When the (001) surface of ZnWO4 (P2/c) (4.9 Å film) is calculated with PBEsol, the valence band maximum below the vacuum level is 7.9 eV. When MnP-type platinum monogermanide is calculated with PBE, the electronic DOS in a window of about ±0.4 eV centered on the Fermi energy is 0.264 states/eV per atom. We ran r2SCAN on the (0001) surface plane of hexagonal diamond (carbon) (6.2 Å film, hydrogen-capped) and found that its valence band maximum below the vacuum level is 3.6 eV. When cubic manganese disulfide (Pa$\bar{3}$, cubic) is calculated with PBE, the spin polarization near E$_F$ is -94.71 % and the maximum atom-resolved spin moment is 1.101 Bohr magnetons. In experiments on MnS2 (pyrite, Pa-3), the ordered moment is 5 μB (for Mn). We ran PBE on the (010) surface of TaVO5 (P21/m) (7.5 Å film) and found that its surface formation energy is 0.5 J/m^2. When trigonal ordered Sc$_{0.5}$Al$_{0.5}$N (P3m1, trigonal) is calculated with PBE, the ΔE$_f$ is -1.4 eV/atom. We ran r2SCAN on cubic As1 Pd1 Se1(110) (P2$_1$3, cubic) (12.9 Å film) and found that its electronic DOS in a window of about ±0.2 eV centered on the Fermi energy is 0.386 states/eV per atom. We ran r2SCAN on vacancy-ordered double perovskite rubidium hexabromostannate(111) (18.4 Å film) and found that its E$_{vac}$ − E$_{CBM}$ is 4.8 eV. When Tl3TaS2Se2 (Fmm2) is calculated with PBE, the V/N is 32 A^3/atom. When a neutral N vacancy (next to 4 Hf and 2 Ti) in HfTi2N3 (I4/mmm) (30-atom cell, from the pure elements) is calculated with optB88-vdW (remark: doubtful: it includes the strain energy of another functional's geometry), the defect formation enthalpy ΔH$_f$ is 3.9 eV. We ran PBEsol on tetragonal Co1 Cu2(001) (I4/mmm, tetragonal) (5.5 Å film) and found that its electronic DOS in a window of about ±0.2 eV centered on the Fermi energy is 0.889 states/eV per atom, its spin polarization near E$_F$ is -61.30 % and its maximum atom-resolved spin moment is 1.677 Bohr magnetons. When antifluorite potassium hexachloroplatinate(111) (17.3 Å film) is calculated with LDA, the valence band maximum below the vacuum level is 6.6 eV.